r2SCAN+U gives CaCrO$_{2}$ (P4/mmm) a formation energy per atom of -2.58 eV per atom.
DFT-r2SCAN predicts that NiRh2IrAl4 (P4/mmm) has a formation energy per atom of -0.99 eV per atom.
DFT-r2SCAN gives Li$_{3}$CaCd$_{6}$ (P6/mmm) (spin polarization neglected) a formation energy per atom of -0.20 eV per atom.
DFT-r2SCAN predicts that MnTaO$_{2}$N (Cc) has a formation energy per atom of -2.05 eV per atom.